K₂SiAs₂ (space group Ibam, No. 72), temperature: 100; DFT (r2SCAN); lattice thermal conductivity in its best direction at 100 K by the Boltzmann equation in r2SCAN 8.10 W/(m K); mean lattice thermal conductivity with one isotope of each element at 100 K by the Boltzmann equation in r2SCAN 4.87 W/(m K); share of the heat-carrying phonons' scattering that is by four-phonon collisions at 100 K by the Boltzmann equation in r2SCAN 4.1 %; free path beyond which half of the heat is carried at 100 K by the Boltzmann equation in r2SCAN 75.2 nm; lattice thermal conductivity along a at 100 K by the Boltzmann equation in r2SCAN 3.69 W/(m K); lattice thermal conductivity along b at 100 K by the Boltzmann equation in r2SCAN 2.67 W/(m K)
AuCuS (space group Pbcm, No. 57), temperature: 100; DFT (r2SCAN); lattice thermal conductivity in its best direction at 100 K by the Boltzmann equation in r2SCAN 4.31 W/(m K); mean lattice thermal conductivity with one isotope of each element at 100 K by the Boltzmann equation in r2SCAN 2.38 W/(m K); share of the heat-carrying phonons' scattering that is by four-phonon collisions at 100 K by the Boltzmann equation in r2SCAN 14.1 %; free path beyond which half of the heat is carried at 100 K by the Boltzmann equation in r2SCAN 12.6 nm; lattice thermal conductivity along a at 100 K by the Boltzmann equation in r2SCAN 0.81 W/(m K); lattice thermal conductivity along b at 100 K by the Boltzmann equation in r2SCAN 1.82 W/(m K)
alpha-Bi₂O₃ (space group P2₁/c, No. 14), temperature: 100, grain: 2; r2SCAN+rVV10; lattice thermal conductivity in its best direction at 100 K by the Boltzmann equation in r2SCAN 8.01 W/(m K); mean lattice thermal conductivity with one isotope of each element at 100 K by the Boltzmann equation in r2SCAN 6.55 W/(m K); share of the heat-carrying phonons' scattering that is by four-phonon collisions at 100 K by the Boltzmann equation in r2SCAN 3.0 %; free path beyond which half of the heat is carried at 100 K by the Boltzmann equation in r2SCAN 86.4 nm; lattice thermal conductivity along a at 100 K by the Boltzmann equation in r2SCAN 7.56 W/(m K); lattice thermal conductivity along b at 100 K by the Boltzmann equation in r2SCAN 5.09 W/(m K)
zinc-blende GeSi, temperature: 100; DFT (r2SCAN); lattice thermal conductivity in its best direction at 100 K by the Boltzmann equation in r2SCAN 478.79 W/(m K); mean lattice thermal conductivity with one isotope of each element at 100 K by the Boltzmann equation in r2SCAN 1144.55 W/(m K); share of the heat-carrying phonons' scattering that is by four-phonon collisions at 100 K by the Boltzmann equation in r2SCAN 1.4 %; free path beyond which half of the heat is carried at 100 K by the Boltzmann equation in r2SCAN 11538.7 nm; lattice thermal conductivity along a at 100 K by the Boltzmann equation in r2SCAN 478.79 W/(m K); lattice thermal conductivity along b at 100 K by the Boltzmann equation in r2SCAN 478.79 W/(m K)